- BaCu2As2 in I4/mmm, P = 20 GPa: SCAN DOS within ~0.2 eV of EF 0.216 states/eV per atom
- half-Heusler HfNiSi, +3% biaxial strain parallel to (001): DFT (PBE) theoretical minimum direct energy gap 1.063 eV
- RbVCl3 in P63/mmc, +0.75% biaxial strain parallel to (0001): DFT (PBE) out-of-plane strain ε⊥ for the (0001) orientation -0.189 %
- ScAlO3 in R3m: HSE06 hybrid DFT theoretical minimum direct energy gap 6.272 eV
- ZrSn3S7Te in R3m, at the lattice parameters of TiSn3S7Te: DFT (PBE) average nearest-neighbor distance 2.612 Å, average nearest-neighbor distance at the 6-coordinate Zr site 2.577 Å
- TlScF4 in P4/mmm: DFT (PBEsol) (remark: without LO-TO splitting) maximum zone-center phonon frequency (no LO-TO splitting) 514 cm-1
- AgInSn in Cm, +2% biaxial strain in the (010) plane, other dimensions held: DFT (PBE) (remark: doubtful) Fermi-surface average of vF 9.584 10⁵ m/s, strain energy Es 5.121 meV/atom
- rock salt BaSe in Fm-3m, P = 2 GPa: HSE06@PBE theoretical minimum direct energy gap 2.822 eV; vs lab value: BaSe (NaCl structure, Fm-3m) at ambient pressure: smallest direct gap 3.66 eV (2 K, at X)
- NdCuMnSn2 in P4/nmm: DFT (PBE) cell volume per atom 21.9 Å³ per atom
- Cu2P2Se7 in C2/m: DFT (PBEsol) DOS within ~0.4 eV of EF 0.657 states/eV per atom
- Fe4CoGeC2 in I4/mcm: DFT (PBE) E_form 0.21 eV per atom
- MgCdHgTe3 in P3m1: PET-MAD-S 1.6 (machine-learned potential) (remark: without LO-TO splitting) maximum zone-center phonon frequency (no LO-TO splitting) 262 cm-1
- Co3Ni2Si10 in C2/m, [001] axis strained by +2%, remaining dimensions unchanged: PET-OMat-S (machine-learned potential) strain energy Es 3.512 meV/atom, σ (uniaxial, tension positive) 4.160 GPa
- Hf3Zr3CN5 in Cm: DFT (PBE) cell volume per atom 12.1 Å³ per atom
- CuRhAl2 in P4/mmm, P = 12 GPa: DFT-LDA DOS within ~0.2 eV of EF 0.268 states/eV per atom, Fermi-surface average of vF 7.727 10⁵ m/s
- NaBrF2 in R-3m, at the lattice parameters of NaIF2: HSE06@PBE theoretical energy band gap 4.43 eV